DFT results

amorphous HfO2 with 6.7 OH/nm², reaction [C2H5O]* + Hf(NEtMe)4 → NEtMe* + [C2H5O]Hf(NEtMe)3 (Hf(NEtMe)4 = tetrakis(ethylmethylamido)hafnium) at a full inhibitor layer of ethanol (bound by EtOH + OH* → C2H5O* + H2O; 5.9 per nm²), less one molecule per cell,, 1.19 nm² cell, gas at 10 Pa by transition-state theory on rev-vdW-DF2//r²SCAN+rVV10 (remark: not checked against measurements; crowded by its periodic images; from a constrained structure, not a true saddle; one patch of a glass that a learned potential made; the separated products may be too high; with estimated vibrations) => log10 of the net rate per site in s⁻¹, ignoring competing reactions (150 °C) -21.4, log10 of the net rate per site in s⁻¹, ignoring competing reactions (250 °C) -18.2, log10 of the net rate per site in s⁻¹, ignoring competing reactions (350 °C) -16.0
bare (100) face of TiN, reaction Mo(CO)6 → Mo(CO)5* + CO* at a full inhibitor layer of acetic acid (bound by AcOH → C2H3O2* + ½ H2; 5.6 per nm²), 1.78 nm² cell, gas at 10 Pa by transition-state theory on r²SCAN+rVV10 (remark: not checked against measurements; a by-product's leaving isn't counted; the product can fall back, so it assumes a further step that takes 1 s; with estimated vibrations) => log10 of the net rate per site in s⁻¹, ignoring competing reactions (150 °C) -27.1, log10 of the net rate per site in s⁻¹, ignoring competing reactions (250 °C) -24.9, log10 of the net rate per site in s⁻¹, ignoring competing reactions (350 °C) -23.4
clean ruthenium (0001) surface, reaction C6H17N2Si* → CH2* + C5H15N2Si* at a full inhibitor layer of bis(dimethylamino)dimethylsilane (bound by SiMe2(NMe2)2 → SiC6H17N2* + ½ H2; 1.9 per nm²), 1.57 nm² cell by transition-state theory on r²SCAN+rVV10 (remark: this method missed its lab check on layers' densities and losses; faster ways of decomposing weren't searched; the product can fall back, so it assumes a further step that takes 1 s; the products may lie far above their lowest places; with estimated vibrations) => log10 of the net rate per site in s⁻¹, ignoring competing reactions (150 °C) 6.0, log10 of the net rate per site in s⁻¹, ignoring competing reactions (250 °C) 4.8, log10 of the net rate per site in s⁻¹, ignoring competing reactions (350 °C) 3.9, log10 of the net rate per site in s⁻¹, ignoring competing reactions (450 °C) 3.3
clean copper (111) surface, reaction [C6H6N]* + Hf(MeCp)2Me2 → Me* + [C6H6N]Hf(MeCp)2Me (Hf(MeCp)2Me2 = dimethylbis(methylcyclopentadienyl)hafnium) at a full inhibitor layer of aniline (bound by aniline → C6H6N* + ½ H2; 5.4 per nm²), less one molecule per cell,, 1.48 nm² cell, gas at 10 Pa by transition-state theory on rev-vdW-DF2//r²SCAN+rVV10 (remark: not checked against measurements; a higher saddle may lie on the way; a lower path may exist; a surface atom is drawn up, over an unknown barrier; an inhibitor lifts off the surface, over an unknown barrier; an unconfirmed saddle; with estimated vibrations) => log10 of the net rate per site in s⁻¹, ignoring competing reactions (150 °C) -20.7, log10 of the net rate per site in s⁻¹, ignoring competing reactions (250 °C) -17.2, log10 of the net rate per site in s⁻¹, ignoring competing reactions (350 °C) -14.8
clean tungsten (110) surface, reaction MoF6 → MoF5* + F* at a full inhibitor layer of butanethiol (bound by BuSH → C4H9S* + ½ H2; 6.1 per nm²), 1.48 nm² cell, gas at 10 Pa by transition-state theory on r²SCAN+rVV10 (remark: not checked against measurements; each molecule is taken to wait as the bound ion; from a constrained structure, not a true saddle; other bonds change too; the adsorbed precursor is ionized, so this holds only at about one per cell; the inhibitors move aside, over an unknown barrier; the top may be a constrained point on the way into the layer; with estimated vibrations) => log10 of the net rate per site in s⁻¹, ignoring competing reactions (250 °C) -6.0, log10 of the net rate per site in s⁻¹, ignoring competing reactions (400 °C) -2.2, log10 of the net rate per site in s⁻¹, ignoring competing reactions (550 °C) -1.4
amorphous SiO2 with 4.1 OH/nm², reaction RuCpEt(CO)2 → Ru(C5H5)Et(CO)* + CO (RuCpEt(CO)2 = dicarbonyl(cyclopentadienyl)(ethyl)ruthenium) at a full inhibitor layer of acetic acid (bound by AcOH + OH* → C2H3O2* + H2O; 3.4 per nm²), 1.45 nm² cell, gas at 10 Pa by transition-state theory on r²SCAN+rVV10 (remark: not checked against measurements; an unconfirmed saddle; one patch of a glass that a learned potential made; the separated products may be too high; the slab has a lower form; with estimated vibrations) => log10 of the net rate per site in s⁻¹, ignoring competing reactions (150 °C) -21.6, log10 of the net rate per site in s⁻¹, ignoring competing reactions (250 °C) -17.7, log10 of the net rate per site in s⁻¹, ignoring competing reactions (350 °C) -15.0
hydroxylated monoclinic ZrO2(-111), with 4.5 bridging OH per nm², reaction O-H* + Ru(EtCp)(NC4H4) → O-Ru(NC4H4)* + EtCpH (Ru(EtCp)(NC4H4) = (ethylcyclopentadienyl)(pyrrolyl)ruthenium), 1.33 nm² cell, gas at 10 Pa by transition-state theory on HSE06-D3(BJ)//r²SCAN+rVV10 (remark: r2SCAN+rVV10 missed its lab check on sticking probabilities; a higher saddle may lie on the way; an upper limit) => log10 of the net rate per site in s⁻¹, ignoring competing reactions (150 °C) -14.0, log10 of the net rate per site in s⁻¹, ignoring competing reactions (250 °C) -7.8, log10 of the net rate per site in s⁻¹, ignoring competing reactions (350 °C) -4.5, log10 of the net rate per site in s⁻¹, ignoring competing reactions (450 °C) -3.8
amorphous Al2O3 with 7.2 OH/nm², reaction O-[C5H10F3Si]* + MoO2Cl2 → O-MoO2Cl* + [C5H10F3Si]Cl at a full inhibitor layer of (dimethylamino)dimethyl(3,3,3-trifluoropropyl)silane (bound by SiMe2(C2H4CF3)(NMe2) + H* → SiC5H10F3* + C2H7N; 1.8 per nm²), less one molecule per cell,, 1.11 nm² cell, gas at 10 Pa by transition-state theory on r²SCAN+rVV10 (remark: not checked against measurements; one patch of a glass that a learned potential made; the slab has a lower form; with estimated vibrations) => log10 of the net rate per site in s⁻¹, ignoring competing reactions (250 °C) -3.2, log10 of the net rate per site in s⁻¹, ignoring competing reactions (400 °C) -1.8, log10 of the net rate per site in s⁻¹, ignoring competing reactions (550 °C) -1.6